DFT results

crystal, symmetry, theory, remark, ΔHf [eV per atom], lab value
Ag2BaSrSb2, "P-4m2, #115", GGA-PBEsol, -, -0.5, -
Ga3AlSb2As2, "Pmm2, #25", PET-MAD-S 1.6 (machine-learned potential), -, -0.3, -
Mg2GaGe, "Amm2, #38", PET-MAD-S 1.6 (machine-learned potential), -, -0.2, -
CsKRb2Mg4Sb4, "I4mm, #107", PBEsol+D3(BJ), doubtful: it includes the strain energy of another functional's geometry, -0.6, -
Ti2VSi2, "P4/mbm, #127", MS-PBEl, -, -0.7, -
Rb2ZnF6, "Fm-3m, #225", MS-PBEl, -, -1.9, -
HgMoO4, "C2/c, #15", r²SCAN+D3(BJ), -, -1.6, -
TiSi2-type RuAl2, -, HSE06 hybrid DFT, doubtful: it includes the strain energy of another functional's geometry, -0.9, -
ZrW, "Fd-3m, #227", OFR2, -, 0.1, -
SrAu2GaSn, "I-4m2, #119", HSE06 hybrid DFT, -, -0.5, -
CrMo, "Fd-3m, #227", GGA-PBEsol, -, 0.1, -
LiTaO3, "P-1, #2", DFT-LDA, doubtful: it includes the strain energy of another functional's geometry, -3.0, "LiTaO3 (hexagonal, R3c): formation enthalpy -1419.2 kJ/mol, or -2.9418 eV/atom (298 K)"
Ge6Se2Te3S, "C2, #5", rev-vdW-DF2, -, -0.2, -
Ni2SeO, "Fmmm, #69", r2SCAN meta-GGA, -, -0.4, -
AuAg2In, P4/mmm, HSE06 hybrid DFT, doubtful: it includes the strain energy of another functional's geometry, -0.1, -
SrCu2In2, "I4/mmm, #139", HSE06 hybrid DFT, -, -0.2, -